Q: What does ωB97M-V/SMD//B3LYP-D4 give for the aqueous oxidation of the Si-H bond of Si(SiH3)(NH2)(OH)-H (a cluster model of silicon with nitrogen) by H2O2 (3 additional explicit water molecules, 1 M etchant, stepwise oxidation) (remark: this method missed its lab check)?
A: The electronic energy of the pre-reaction complex with respect to the separated reactants is -32.6 kJ/mol, the electronic energy of TS1 (Si–O bond formation and H transfer) relative to the separated reactants is 3.3 kJ/mol, the electronic energy of the first intermediate (adduct) relative to the separated reactants is -12.1 kJ/mol, the relative electronic energy of TS2 (3 H transfers, separated reactants as zero) is 5.2 kJ/mol, the E_elec rel. to isolated reactants (2nd intermediate, adduct) is -80.4 kJ/mol and the ΔEel(separated reactants → product complex) is -497.2 kJ/mol.

Task: estimate the PBEsol on rescaled r2SCAN geometries result for a freestanding 0.68-nm-thick (11-20)-oriented thin film of ruthenium [P63/mmc] (5-atomic-layer-thick film) (remark: not checked against measurements).
Answer: E − E_bulk per atom at 0 K 0.949 eV atom⁻¹ and excess energy per unit nominal surface area at 0 K 3.84 J m⁻²

Task: estimate the DFT-r2SCAN result for He interstitial at the (111) CTB in zinc telluride [F-43m] (rotational twin, charge state 0) (remark: not checked against measurements).
Answer: segregation energy at the lowest-energy site in the fault (negative = bound) -0.099 eV

Task: estimate the DFT-r2SCAN result for an In atom (with a share of the trapped electrons; neighbours O at 2.15, 2.22 and 2.33 Å; nearest metal Zn at 3.01 Å; 2.03 Å from the defect) at an O vacancy holding one H (charge -1; as H on metal; the missing O was bonded to 2 In and 1 Ga; nearest metals Zn at 1.7 Å, In at 2.0 Å, In at 2.5 Å, Zn at 3.0 Å and Ga at 3.5 Å) in InGaZnO4 quenched into the amorphous state at 270 K ps⁻¹ (remark: not checked against measurements; a learned potential made the glass; it may ionize in a larger cell; metals trap two of the electrons, and in HSE06 such forms are almost never as stable as charge +1; without the cell's charged background, about 0.2 eV higher per unit of positive charge; with the core hole its sign may differ).
Answer: In 1s XPS binding energy shift (initial-state approximation) referenced to the mean of all In sites in the defect-free film -0.03 eV and change in the atom's initial-state In 1s binding energy on introducing the defect -0.60 eV

Q: What does PBEsol ΔSCF on r2SCAN+rVV10 geometries give for the α-cristobalite SiO2(101) surface with 4.9 Si-CH3 groups per nm² (remark: its lab check passed, but had no case like this)?
A: The vacuum-referenced Si 2p3/2 XPS binding energy of the interior component at a depth of roughly 4 Å (calibrated to a single measured peak) is 107.22 eV and the vacuum-referenced O 1s XPS binding energy of the interior component at a depth of roughly 4 Å (calibrated to a single measured peak) is 536.80 eV.

Q: What does optB86b-vdW on r2SCAN geometries give for a Li_i center in tungsten carbide [P-6m2] (remark: not checked against measurements)?
A: The Li defect formation energy (reference: elemental bulk Li) is 2.55 eV.

Q: What does DFT-r2SCAN give for the Al_Hf–N_O pair in hafnium oxide [Pca21] (most stable configuration of each charge state) (remark: the supercell may bias an open shell's anisotropy; not checked against measurements)?
A: The change in formation energy per unit tensile biaxial strain in the (001) plane for charge state -1 with the Fermi level at the valence band maximum is 34 meV/% and the strain derivative of the defect formation energy under uniaxial tension along [100], charge state -1, Fermi level at the VBM is 2 meV/%.

Q: What does r2SCAN+rVV10 give for zinc blende AlN with Ca on 16.7% of the cation sites and Ti on 16.7% of the cation sites (stress-free, one quasi-random Al32Ca8Ti8N48 cell) (remark: not checked against measurements)?
A: The relative energy with respect to the wurtzite phase is 77.8 meV per formula unit.

Task: estimate the RPBE result for cobalt disilicide [Fm-3m] (fluorite structure, uniaxial tension along [221], all other stress components relaxed) (remark: the structure may change to another form before the highest stress).
Answer: true tensile stress at 8.1% strain 10.8 GPa, true tensile stress at 8.8% strain 11.0 GPa, true tensile stress at 9.4% strain 11.1 GPa, true tensile stress at 10% strain 11.4 GPa, true tensile stress at 12.5% strain 15.5 GPa and true tensile stress at 15% strain 19.3 GPa

Q: What does DFT-r2SCAN give for the N_As–H_i pair in zincblende gallium arsenide (most stable configuration of each charge state)?
A: The charge-state +1 relaxation volume, Fermi level pinned to the valence band edge is -8.5 Å³, the ΔV_rel (q = +1, EF = EC) is 9.2 Å³, the change in formation energy per unit tensile biaxial strain in the (001) plane for charge state +1 with the Fermi level at the valence band maximum is 44 meV/%, the dE_f/dε for uniaxial stress ∥ [110] (ε > 0 in tension, q = +1, EF = E_VBM, min. over orientations) is -15 meV/% and the maximum strain derivative of the defect formation energy over orientations, uniaxial tension along [110], charge state +1, Fermi level at the VBM is 59 meV/%.

Q: What does rev-vdW-DF2//r2SCAN+rVV10 give for the reaction PH3(g) → PH2* + H* (dissociative adsorption; PH2 goes to the Ge atom and H to the P atom) at the two atoms of one dimer (bare Ge and bare P) on clean Ge(001)-2×1 (2.56 nm² cell) (remark: not checked against measurements; the adsorbed state is at another site)?
A: The adsorption energy before reaction (negative if bound) is -0.87 eV.

Task: estimate the r2SCAN+rVV10 result for Ni5 cluster adsorbed on clean ZrN(100) (most stable three-dimensional or standing geometry).
Answer: d_min(Ni-Ni) in the cluster 2.32 Å, shortest adsorbate–N(surface) distance 1.87 Å, cluster charge by Bader (QTAIM) partitioning -1.23 e, net Hirshfeld spin moment of the cluster 2.4 μ_B and energy to detach the cluster from the support with its shape held frozen (positive if bound) 10.11 eV

Task: estimate the LC-ωPBE-D3(BJ)/SMD//B3LYP-D4 result for the aqueous cleavage of the Sn-O bond of Sn(CH3)(OH)2-OSn(OH)2CH3 (a cluster model of a tin-oxo resist) by oxalic acid (plus 3 explicit H2O, etchant conc. 1 M, route beginning with attachment of the incoming group to the metal) (remark: this method missed its lab check; no saddle was found, so a constrained structure stands in for it; includes the metal's uptake of water; the metal may hold too few waters; forms with a further bridge, which can be much lower, were left out).
Answer: Gibbs free energy change at 25 °C from the separated reactants to transition state 1 (Sn-O bond-forming step) -3.4 kJ/mol

Task: estimate the optB88-vdW//rev-vdW-DF2 result for the reaction CHCCHCH(C)O* → CHCCH* + CCHO* on Mo(111) (remark: not checked against measurements).
Answer: surface reaction energy ΔE, each adsorbate in its own cell -0.71 eV

Q: What does DFT-HSE06 give for tetragonal (P42/nmc) ZrO2 with Ba on 6.25% of the cation sites and W on 6.25% of the cation sites (stress-free, one quasi-random Zr28Ba2W2O64 cell) (remark: not checked against measurements; the tetragonal cell is distorted, and is tetragonal only on average)?
A: The one third of the trace of the optical dielectric tensor is 4.69.

Task: estimate the transition-state theory on rev-vdW-DF2 with r2SCAN+rVV10's prefactor result for Ge_1 on clean TiN(100) (remark: the same calculation in r2SCAN+rVV10 missed its lab check on barriers).
Answer: hopping rate per path in the easiest direction at 25 °C 1.3 s⁻¹, hopping rate per path in the easiest direction at 100 °C 370 s⁻¹, hopping rate per path in the easiest direction at 250 °C 230000 s⁻¹ and hopping rate per path in the easiest direction at 400 °C 8e+06 s⁻¹

Task: estimate the scalar-relativistic PBE0 result for an isolated pair of neutral F and Br atoms (lowest electronic state found, relative to the separate atoms) (remark: not checked against measurements).
Answer: pair potential V(r) at r = 1 Å 40.60 eV, pair potential V(r) at r = 1.1 Å 21.73 eV, pair potential V(r) at r = 1.2 Å 10.75 eV, pair potential V(r) at r = 1.3 Å 4.388 eV, pair potential V(r) at r = 1.4 Å 0.756 eV and pair potential V(r) at r = 1.5 Å -1.236 eV

Task: estimate the r2SCAN+rVV10 result for the reaction MeSH → SMe* + H* (by S-H scission; MeSH = methanethiol) on amorphous Al2O3 surface with an OH density of 7.2 nm⁻² (1.11 nm² surface unit cell) (remark: not checked against measurements; one patch of a glass that a learned potential made; the slab has a lower form).
Answer: reaction energy before product desorption, relative to the separated reactants -0.39 eV

Task: estimate the DFT-PBEsol result for Lu-doped wurtzite Al0.75Sc0.25N with Lu on 8.33% of cation sites (unstressed, one Al32Sc12Lu4N48 SQS, uniform polarity inversion across the flat-layer hexagonal state) (remark: not checked against measurements).
Answer: activation barrier for ferroelectric switching 77.5 meV per formula unit, energy of the polarization-reversed state with respect to the starting state, for a fixed dopant arrangement 11.0 meV per formula unit and spontaneous polarization Ps (half the switched charge along c) 108.0 μC/cm2

Q: What does DFT-PBEsol give for perovskite CaZrO3 ((110) film at +2% biaxial strain, space group Pnma) (remark: not checked against measurements)?
A: The frequency of the lowest optical mode at Γ in the 20-atom cell without LO-TO splitting is 75 cm⁻¹ and the frequency of the highest zone-center optical mode (20 atoms per cell, no LO/TO splitting) is 751 cm⁻¹.

Task: estimate the LAK on r2SCAN geometries result for an O atom (neighbours In at 2.12 Å (which has 5 O), In at 2.20 Å (5 O), In at 2.20 Å (6 O), In at 2.22 Å (6 O); 3.11 Å from the defect) at an O vacancy (charge +1; the missing O was bonded to 4 In; nearest metals In at 2.2 Å, In at 2.3 Å, In at 2.5 Å, In at 2.7 Å and Ga at 3.3 Å) in a-In–Ga–Zn–O with cation ratio In:Ga:Zn = 4:1:1 (remark: not checked against measurements; a learned potential made the glass; it may ionize in a larger cell; this form is never the stable one in HSE06).
Answer: A_iso(¹⁷O) -78.0 MHz, ¹⁷O HFC tensor principal value of least magnitude -68.0 MHz, intermediate-magnitude ¹⁷O A-tensor principal component -68.0 MHz and ¹⁷O hyperfine tensor eigenvalue of greatest magnitude -97.0 MHz

Q: What does DFT-r2SCAN give for one Cl atom replacing one O atom in amorphous In-Ga-Zn oxide (In:Ga:Zn atomic ratio 2:2:1) (charge -1, as a chloride ion, with two electrons trapped near it, with Cl bonded to In at 2.73 Å) (remark: a learned potential made the glass; in a larger cell the conduction band may take its electrons; the ion has left its site, so it's more like an interstitial near a neutral vacancy)?
A: The highest defect-mode frequency in the harmonic, fixed-host approximation is 178 cm⁻¹ and the Bader charge q_Bader of that Cl is -0.72 e.

Q: What does B2GP-PLYP-D3(BJ)//ωB97X-D3(BJ) give for the gas-phase electron-impact dissociative ionization MgBr + e⁻ → Mg⁺ + Br + 2e⁻ (remark: not checked against measurements)?
A: The thermochemical threshold at 0 K is 10.21 eV.

Q: What does DFT (LDA) give for a (100) superlattice of rutile TiO2 and SnO2 (3 and 3 cation planes in turn, stress-free, space group P2, the ideal rutile cell's axes) (remark: not checked against measurements; the cell is polar, so this may be a frozen ferroelectric's response; undoped rutile TiO2 comes out much too soft)?
A: The ionic polarisation (point-charge model, formal valences) is 14.2 μC/cm2.